First-principles data

1. AgLuFr$_{2}$I$_{3}$Br$_{3}$ [Fmm2]: DFT (PBEsol) (remark: doubtful: the cell and its end members may not have kept one structure) mixing energy relative to Fr$_{2}$LuAgBr$_{6}$ and Fr$_{2}$LuAgI$_{6}$ in the Fm-3m structure 6.133 meV/atom